Simulation summary

When monoclinic ordered NiGe0.5Si0.5(100) surface (space group P21, #4) (18.2 Å thick film) is calculated with RPBE, the density of states within about 0.2 eV of the Fermi level is 0.381 states/eV per atom.
When GaAl4P2Sb3 (space group R3m) is calculated with PBEsol, the elastic Debye temperature is 331.0 K.
We ran r²SCAN on Ga5AlAs6 (space group C222) and found that its energy of formation is -0.49 eV/atom.
As measured, Si (Fd-3m) has a band gap of 1.1 eV (diamond structure, 0 K). When silicon is calculated with HSE06@PBE, the calculated band gap is 1.15 eV.
We ran PBE on monoclinic ordered Hf0.5Zr0.5O2(100) surface (space group C2/m, #12) (17.7 Å thick film) (remark: doubtful: the cells may differ in a second way, such as a distortion that only some of them made, so their differences needn't come from the stated change) and found that its ionization energy is 6.81 eV.
When orthorhombic Ag5Cl3IBr (space group Imm2, #44) is calculated with PBEsol, the mean distance from Br to its 6 nearest neighbours is 2.849 Å.
We ran PBEsol on rhombohedral InGaSbBi(11-20) surface (space group R3m, #160) (4.5 Å thick film) and found that its ionization energy is 4.65 eV.
We ran LDA on rock salt germanium carbide(001) surface (space group Fm-3m, #225) (4.3 Å thick film) (remark: doubtful) and found that its density of states within about 0.2 eV of the Fermi level is 0.554 states/eV per atom.
When In2GaAl2As5 (space group R3m) is calculated with r2SCAN+rVV10, the hole mass (harmonic mean over directions) is 0.164 m_e.
When a 2D form of monoclinic Nb5S8 (niobium sulfide) (space group C2/m, #12) (1L) is calculated with LDA, the work function is 6.05 eV.
We ran rSCAN on the (100) surface of HfTiO4 (space group I-4m2) (7.8 Å film) (remark: doubtful: it includes the strain energy of another functional's geometry) and found that its surface energy is 0.88 J/m2.
When orthorhombic HfZr2TiNbN5 (space group Imm2, #44) is calculated with LDA, the density of states within about 0.4 eV of the Fermi level is 0.392 states/eV per atom.
When the point defect Hg_In (next to 3 As and 1 P) in trigonal InGaPAs (space group P3m1, #156) (substitution level 1/8) is calculated with PBE, the calculated gap between filled and empty levels is 0.000 eV.
When orthorhombic Fe-Ni-Zn compound FeNi2Zn(110) surface (space group Pmmm, #47) (6.1 Å thick film) is calculated with PBEsol, the mean distance to the nearest neighbour is 2.424 Å, the distance between the film's outermost nuclei is 4.465 Å and the shortest distance between two atoms is 2.400 Å.
When the neutral point defect Se_Sn (next to 2 S and 4 Se) in monoclinic TiSn3S4Se4 (space group C2/m, #12) (24-atom simulation cell, with respect to the elemental phases) is calculated with r²SCAN (remark: doubtful: it includes the strain energy of another functional's geometry), the defect formation energy is 1.89 eV.
We ran PET-OMat-S (machine-learned potential) on monoclinic Na2CoRuO4 (sodium cobalt ruthenium oxide) (space group C2/m, #12) and found that its volume is 11.1 Å³/atom.